DFT results

The band of the Si-O stretch of O bonded to Hf and Si (mixed with the motion of the slab's own bonds; one mode per cell) at the reacting site after the step O-H* + HfCl4 → O-HfCl3* + HCl on a-SiO2 (4.1 OH/nm²) (1.5 nm² supercell) was studied in r2SCAN+rVV10 (remark: not checked against measurements; one small patch, and a learned potential made the glass; the product may have lower forms), where its per-cell infrared absorption intensity for light polarized normal to the surface equals 330 km/mol.
Within rev-vdW-DF2, the band of the Si-Cl stretch of Cl bonded to Si (one mode per cell) at the reacting site before the step Cl* + H* → HCl(g) (at two bonded surface atoms (Si-Cl and Ge-H)) on Si(110) slab with H atoms on the remaining surface sites (1.3 nm² supercell) (remark: not checked against measurements) is found to have a per-cell infrared absorption intensity for light polarized normal to the surface of 14 km/mol.